Calculated properties

We ran DFT-PBEsol on NaCl-type MgO with 8 Cd substituted for Mg per 16 formula units (one quasi-random cell, stress-free, space group P1, pseudocubic axes a ≤ b ≤ c) (remark: the same calculation in PBEsol on the r2SCAN+rVV10 structure missed its lab check; the gap is narrow, which makes responses unsure) and found that its high-frequency dielectric constant along a is 4.82, its clamped-ion permittivity along the b axis is 4.82 and its ε_∞ along c is 4.83.
When gaseous Ru(CO)(tBu-dad) (name: carbonyl(1,4-di-tert-butyl-1,4-diazabutadiene)ruthenium) is calculated with PBE0-D3(BJ)//ωB97X-D3(BJ) (remark: not checked against measurements), the E(neutral) − E(anion) at the anion's equilibrium geometry is 1.36 eV.
When the ligand transfer F* + CCl4 → Cl* + CFCl3, which hands Cl to a top Hf atom (originally bonded to 6 F) on HfF4 (amorphous) (1.39 nm² cell) is calculated with HSE06-D3(BJ)//r2SCAN+rVV10 (remark: r2SCAN+rVV10 missed its lab check on barriers; one site of one small amorphous model; the saddle may be that of another motion), the energy barrier from the adsorbed state is 0.71 eV, the E_TS − E_separated reactants is 0.26 eV, the reverse activation energy from the adsorbed products is 0.48 eV and the effective barrier including desorption, defined as the largest rise from any state to a later state is 0.71 eV.
We ran PBEsol ΔSCF on r2SCAN geometries on a Sc atom occupying a Mg lattice site (Sc_Mg) in magnesium oxide (No. 225) (charge +1, atom: Mg with 6 O at 2.07 to 2.14 Å, 3.0 Å from the defect) (remark: such values missed their lab check, which had only other elements; the frozen core may make Mg's shifts 10 to 20% too large) and found that its ΔE_B(Mg 2p) relative to the perfect crystal is 0.44 eV.
We ran RPBE ΔSCF on r2SCAN+rVV10 geometries on a Zr atom (in C9H24N3Zr; bonded to 3 N, and to N of the surface) of the adsorbed product of the step Zr(NEtMe)4 → Zr(NEtMe)3* + NEtMe* on bare TiN(100) (coverage 0.86 per nm²) (remark: not checked against measurements; the product may have lower forms; less sure for a transition metal in a compound) and found that its core-level Zr 3d5/2 binding-energy shift (relative to Zr bonded to 4 N in gaseous Zr(NEtMe)4, after adding the adsorbate-free surface's work function) is -2.29 eV.
When a Zr atom occupying a Ti lattice site (Zr_Ti) in rutile (titanium dioxide) is calculated with DFT-r2SCAN (remark: this charge state isn't settled), the minimum Zr–O interatomic distance in charge state +2 is 1.98 Å and the displacement of Zr from the lattice site in charge state +2 is 0.11 Å.
When an O atom (bonded to 1 In and 2 Ga; 2.74 Å from the defect) at interstitial H (charge +1; as a hydroxyl; nearest metals Ga at 2.4 Å, Ga at 2.5 Å, Ga at 2.6 Å, Ga at 2.8 Å and Ga at 3.1 Å) in a-In-Ga-O (cation ratio In:Ga = 1:5) is calculated with DFT-r2SCAN (remark: such values missed their lab check; a learned potential made the glass; includes a lasting rearrangement of the glass), the ¹⁷O quadrupole coupling constant (C_Q) is 6.28 MHz and the EFG tensor asymmetry is 0.35.
When the band of the O-H stretch of weakly hydrogen-bonded OH bonded to Si (the 2nd highest in wavenumber of 3 such; 2 modes per cell) at the reacting site after the step O-H* + HfCp2Cl2 → O-Hf(C5H5)2Cl* + HCl on (101) surface of α-cristobalite SiO2 with 4.9 Q³ silanols/nm² (1.6 nm² cell) is calculated with DFT-PBEsol (remark: not checked against measurements; the product may have lower forms), the integrated IR absorption intensity per cell, polarised along the surface normal is 16 km/mol.
When Nb on Sn's site next to Zn on Sn's site in rutile SnO2 (P42/mnm) (charge 0, spin 1/2, about Cs symmetry, nucleus: Zn with 5 O at 2.00 to 2.27 Å, part of the defect, 2.27 Å from the atom with the most spin) is calculated with PBEsol on HSE06 geometries (remark: the isotropic part lacks core polarization), the isotropic part of the zinc-67 hyperfine coupling is -7.08 MHz and the axial component (A∥ − A_iso)/2 of the ⁶⁷Zn hyperfine tensor is -0.10 MHz.
We ran r2SCAN+rVV10 on a slab of Pca2_1 Hf0.5Zr0.5O2(001) in contact on both sides with the Si face of short-circuited CoSi2(001) electrodes (8 cation planes thick, ordered alloy, fluorite-type CoSi2 strained to fit the film, abrupt single-domain model, polarization counted from cubic fluorite, with 1 O added for each outermost cation at its top interface, polarized toward the top interface) (remark: not checked against measurements; the electrode is strained by up to 5.1%; an electrode reconstructed; includes any change in the interface's reconstruction) and found that its uncorrected ΔE_ox (stoichiometric → oxidised interface, vs. O2 at 0 K) is -4.56 eV per O added.
When Ir growth on Ir(111) by thermal ALD with successive exposures to (1,5-cyclooctadiene)(cyclopentadienyl)iridium, O3 and H2 (doses: 10 Pa for 2 s then 100 Pa for 10 s then 100 Pa for 10 s, with 5 s purges, cod: 1,5-cyclooctadiene) is calculated with a mean-field microkinetic model on RPBE//rev-vdW-DF2 (worse than guessing on published processes) (remark: this model missed its lab check; the model has no sink for the precursor's carbon, so any that stays limits growth; etching; that may be false, as this functional puts deposition too far uphill; etching may be this functional's error), the net GPC (Ir, 100 °C) is -1.5 atoms/nm², the net GPC (Ir, 200 °C) is -5.8e+06 atoms/nm², the net GPC (Ir, 300 °C) is -5.3e+06 atoms/nm² and the net GPC (Ir, 400 °C) is -4.9e+06 atoms/nm².
We ran PBE0-D3(BJ)//ωB97X-D3(BJ) on the protonolysis reaction SiHCl(CH3)2(g) + H2(g) → SiH2ClCH3(g) + CH4(g) and found that its enthalpy of reaction at 298 K is -5.3 kJ/mol.